## elementary silicon diffusion step along the O–Si⁴⁺–O linkage in model A of the Si(111)–SiO2 boundary (around site 1, Si–O–Si = 117° and 117°)
PET-MAD (a learned potential) results
formation energy referenced to the atom in crystalline Si: 3.83 eV
migration barrier: 0.82 eV

## monolayer Be/Ni(111) surface with adsorbed oxygen
PET-MAD (a learned potential) results
Ead of O at 1/4 ML coverage: -5.62 eV
differential adsorption energy of oxygen on going from 1/4 to 1/2 monolayer: -5.77 eV
adsorption energy of oxygen on increasing the coverage from 1/2 to 1 ML: -5.20 eV
frequency of the oxygen vibration normal to the surface at 1/4 ML coverage: 490 cm-1

## oxygen on a monolayer of Ti on Rh on Ir(111) at +3.5% strain
HSE06 (VASP, k points: 12) results
Ead of O at 1/4 ML coverage: -7.24 eV
adsorption-induced work-function shift ΔΦ at θ = 1/4 ML: 0.40 eV

## Σ = 13 (320) boundary in molybdenum with an atom missing from the crowded site
PET-MAD (a learned potential) results
segregation energy per point defect: -2.65 eV
grain boundary energy: 1.68 J m⁻²
excess volume per unit area: 0.154 Å

## boron diffusing across Si³⁺–O–Si⁴⁺ bridge 28 (∠Si–O–Si = 163°) at a rough SiO2/Si(001) interface strained by +0.4%
PET-MAD (a learned potential) results
energy after the jump minus energy before: 0.342 eV
migration barrier: 2.28 eV

## (001) Si/SiO2 interface (model B) with phosphorus diffusing along Si³⁺-Si³⁺-O (entry #2, Si-Si = 2.26 Å, Si-O-Si = 125°)
HSE06 results
formation energy referenced to the atom in crystalline Si: 3.00 eV
energy after the jump minus energy before: 0.778 eV

## Mo Σ5(310) GB with two C interstitials (sites 1 and 3) and substitutional S (compressed site)
r²SCAN (CP2K, on a learned potential's structure) results
specific resistance γR: 1.736 fΩ m²

## S migrating along Al-O-Si⁴⁺ (Al substituting for Si⁴⁺) in amorphous SiO2 (model B, across 2, Si-O-Si bond angle 117°)
PET-MAD (a learned potential) results
energy after the jump minus energy before: 0.0853 eV
migration barrier: 0.428 eV

## O-doped Ru (21-30) GB (substitutional, loose site)
PET-MAD (a learned potential) results
segregation energy per point defect: -0.384 eV
grain boundary energy: 1.30 J m⁻²
excess volume per unit area: 0.805 Å

## S hopping along Si²⁺-O-Si⁴⁺ at a Si(001)/SiO2 interface, model A (across 15: Si-O-Si 142°) at +6.0% strain
PET-MAD (a learned potential) results
formation energy referenced to the atom in crystalline Si: 0.748 eV
migration barrier: 1.33 eV

## Ga migration along Si⁴⁺-O-Si⁴⁺ in amorphous SiO2 containing an oxygen vacancy (across site 47, Si-O-Si angle 167°)
PET-MAD (a learned potential) results
formation energy referenced to the atom in crystalline Si: 2.61 eV
energy after the jump minus energy before: 0.215 eV

## the insertion of SiF2 into H3Si-I
CCSD(T) at the basis limit results
E(separated reactants) − E(complex): 11.84 kJ mol⁻¹
energy barrier of the insertion reaction: 59.06 kJ mol⁻¹
reaction energy ΔE: -133.46 kJ mol⁻¹

## oxygen adsorbed on Ag(111) strained by +1%
BEEF-vdW (Quantum ESPRESSO) results
Ead of O at 1/4 ML coverage: -0.28 eV
differential adsorption energy of oxygen on going from 1/4 to 1/2 monolayer: 0.637 eV
adsorption-induced work-function shift ΔΦ at θ = 1/4 ML: 1.24 eV
frequency of the oxygen vibration normal to the surface at 1/4 ML coverage: 337 cm-1

## a-Ti0.62(Si,Ge)0.38/Si0.5Ge0.5 junction (sample 2) with one Ge atom of the amorphous film (site 9, next to 8 Ti and 1 Si) replaced by Ga
PET-MAD (a learned potential, unrelaxed) results
bulk-to-site segregation energy: 0.47 eV

## O2 on Sc(0001), with oxygen at 1/2 ML
r²SCAN (our DFT code, free layers: 2, k points: 12, layers: 4) results
O2 dissociation barrier height: 0.00 eV
energy of dissociative adsorption of O2: -13.5 eV
initial work function before O2 adsorbs: 3.18 eV

## the insertion of BF into H3Si-OH
CCSD(T) at the basis limit results
E(separated reactants) − E(complex): 3.59 kJ mol⁻¹
energy barrier of the insertion reaction: 34.94 kJ mol⁻¹
reaction energy ΔE: -228.55 kJ mol⁻¹

## atomic oxygen on the W(110) surface following a 3 L O2 exposure at 350 K
the mean of r²SCAN and BEEF-vdW results
adsorption energy of the last-adsorbed oxygen atoms: -4.08 eV
average E_ads of O: -4.13 eV

## wide sample 1 of an amorphous Ti0.50Si0.50 contact on Si with Se at interstitial site 1 of the film (neighbours: 4 Ti, 6 Si)
PET-MAD (a learned potential, unrelaxed) results
bulk-to-site segregation energy: 4.18 eV

## F hopping along O-Si⁴⁺-O in amorphous SiO2, model E (around 31: Si-O-Si 120° and 120°) with charge -1
HSE06 (VASP, on a learned potential's structure) results
energy after the jump minus energy before: -0.331 eV
migration barrier: 2.04 eV

## Sn in a void of the film (site 2, with 2 Ti and 6 Si as neighbours) at a contact of amorphous Ti0.33Si0.67 on Si, sample 3
r2SCAN results
dopant-induced volume change: 15.9 Å3
remaining energy difference once the dopant is removed: 0.0033 eV
unrecovered volume change after removing the dopant (magnitude): 0.11 Å3

## oxygen adsorbed on Ir(111) strained by -1.3%
BEEF-vdW (VASP) results
Ead of O at 1/4 ML coverage: -1.39 eV
differential adsorption energy of oxygen on going from 1/4 to 1/2 monolayer: -1.07 eV
adsorption energy of oxygen on increasing the coverage from 1/2 to 1 ML: -0.0664 eV
adsorption-induced work-function shift ΔΦ at θ = 1/4 ML: 0.56 eV
frequency of the oxygen vibration normal to the surface at 1/4 ML coverage: 476 cm-1

## S for Si in the film (site 3, with 2 Ti and 3 Si as neighbours) at a contact of amorphous Ti0.50Si0.50 on Si, sample 18
r²SCAN (VASP, relaxed) results
bulk-to-site segregation energy: -2.03 eV
electron Schottky barrier shift ΔφBn: -0.413 eV
dopant-induced volume change: -4.47 Å3

## monolayer Zn/Pd(111) surface with adsorbed oxygen
PET-MAD (a learned potential) results
Ead of O at 1/4 ML coverage: -3.33 eV
differential adsorption energy of oxygen on going from 1/4 to 1/2 monolayer: -2.82 eV
adsorption energy of oxygen on increasing the coverage from 1/2 to 1 ML: -0.543 eV
frequency of the oxygen vibration normal to the surface at 1/4 ML coverage: 392 cm-1

## oxygen adsorbed on Hf(0001) strained by +1.5%
PET-MAD (a learned potential) results
Ead of O at 1/4 ML coverage: -7.46 eV
differential adsorption energy of oxygen on going from 1/4 to 1/2 monolayer: -7.04 eV
adsorption energy of oxygen on increasing the coverage from 1/2 to 1 ML: -6.54 eV
frequency of the oxygen vibration normal to the surface at 1/4 ML coverage: 464 cm-1